First-principles data

Formula	Symmetry	Case	Theory	Result
HfPt2S5Se	P3m1	-	r²SCAN+D3(BJ)	lowest optical phonon frequency at Γ (imaginary shown as negative) 22.05 cm^-1
Rb4SSe	#123	ε_biax = +1% in the (001) plane, all other strains zero	HSE	calculated energy band gap 2.74 eV